Simulation summary

Hf(HF)NF3 adsorbed on Hf/N-terminated HfN(100) by rev-vdW-DF2 → closest Hf(ads)–N(surf) contact 2.15 Å, shortest Hf-Hf bond length at the adsorbate/surface interface 3.01 Å, closest F(ads)–Hf(surf) contact 2.18 Å, closest N(ads)–Hf(surf) contact 1.98 Å, longest Hf-F bond length in the adsorbate 2.52 Å, r(F–H) within the adsorbate 1.01 Å